First-principles data

| compound | space group | method | mean electron mass [electron masses] |
|---|---|---|---|
| Bi2Ge3S6 | C2/m | r2SCAN | 0.54 |
| K2NaBiBr6 | P2_1/c | r2SCAN+rVV10 | 1.10 |
| Tl2ZrW3O12 | R-3m | r2SCAN | 1.50 |
| silver sodium nitrite | Fdd2 | r2SCAN | 5.80 |